## monoclinic (P21/c) HfO2 with Ca on 9.38% of the cation sites and compensating vacancies on 4.69% of the O sites, stress-free, one quasi-random Hf29Ca3O61 cell
DFT (PBEsol) results
remark: not checked against measurements; the polar phase is strongly distorted; a more distorted form of the stress-free polar phase is lower
total energy difference with respect to the polar Pca2_1 polymorph: -17.5 meV per formula unit

## monoclinic (P21/c) Hf0.5Zr0.5O2 with Y on 6.25% of the cation sites, Ge on 3.12% of the cation sites and compensating vacancies on 1.56% of the O sites, stress-free, one quasi-random Zr15Hf14Y2GeO63 cell
HSE06 on r2SCAN+rVV10 geometries results
remark: not checked against measurements
total energy difference with respect to the polar Pca2_1 polymorph: -54.6 meV per formula unit

## Dy-doped, O-deficient tetragonal Hf0.5Zr0.5O2 (P42/nmc) with Dy on 12.5% of cation sites and compensating vacancies on 3.12% of O sites, fully relaxed, single Hf14Zr14Dy4O62 SQS
DFT (r2SCAN) results
remark: the same calculation in r2SCAN+rVV10 missed its lab check; the tetragonal cell is distorted, and is tetragonal only on average; nearer to cubic than to tetragonal
total energy difference with respect to the polar Pca2_1 polymorph: -17.0 meV per formula unit

## monoclinic ZrO2 (P21/c), unstrained
RPA@r2SCAN on r2SCAN+rVV10 geometries results
remark: not checked against measurements
total energy difference with respect to the polar Pca2_1 polymorph: -39.3 meV per formula unit